First-principles data

[DD-RSH-CAM] ferroelectric LiTaO3 [R3c], Pd interstitial defect (Pd(i)) (remark: the guest may have taken a host atom's site): distance from the Pd atom to its nearest neighbour, O (charge +4) = 1.94 Å, distance from the Pd atom to its nearest neighbour, O (charge +2) = 2.17 Å, distance from the Pd atom to its nearest neighbour, O (charge +1) = 2.17 Å, distance from the Pd atom to its nearest neighbour, O (charge 0) = 2.07 Å
[r2SCAN+rVV10] unsupported 6-cation-layer (010) slab cleaved from ferroelectric o-Hf0.5Zr0.5O2 (Pca21), polar axis c, Hf and Zr in alternate planes, 2×1 cell, bare, doped with 2 N for O and 1 O vacancy per 53 Å² cell, dopants in the second cation layer (remark: not checked against measurements): mean change on doping in the bond vectors of cation layer 1 (counted from the face near the dopants) = 0.28 Å, mean change on doping in the bond vectors of cation layer 2 (counted from the face near the dopants) = 0.75 Å, mean change on doping in the bond vectors of cation layer 3 (counted from the face near the dopants) = 0.71 Å, mean change on doping in the bond vectors of cation layer 4 (counted from the face near the dopants) = 0.11 Å, mean change on doping in the bond vectors of cation layer 5 (counted from the face near the dopants) = 0.04 Å, mean change on doping in the bond vectors of cation layer 6 (counted from the face near the dopants) = 0.02 Å
[r2SCAN molecular dynamics] initially bare cubic TaN(100), then modified (N replaced by 3 F: 2.6 per nm²), recoil ejection of F from the surface, kick along the outward normal to the F atom, which has 1 F-Ta bond to the surface and is outermost, 0.77 nm² cell at 0 K, one trajectory after a recoil of 6.487 eV (remark: the fragment may still share charge with the slab where its flight was stopped): gain in potential energy (at 6.93 fs) = 1.51 eV, gain in potential energy (at 15.22 fs) = 3.22 eV, gain in potential energy (at 23.66 fs) = 4.18 eV, gain in potential energy (at 35.86 fs) = 4.80 eV, gain in potential energy (at 49.9 fs) = 5.08 eV
[r2SCAN+rVV10] ZnEt2 adsorbed on hydroxylated monoclinic ZrO2(-111), with 2.3 terminal OH, 2.3 bridging OH and 2.3 H2O per nm², associative (non-dissociative) adsorption at 0.75 nm⁻²: shortest bond from adsorbate C to surface Zr = 2.72 Å, shortest bond from adsorbate H to surface Zr = 2.32 Å, shortest bond from adsorbate Zn to surface O = 2.12 Å, largest change in Zn-C bond length on adsorption = 0.133 Å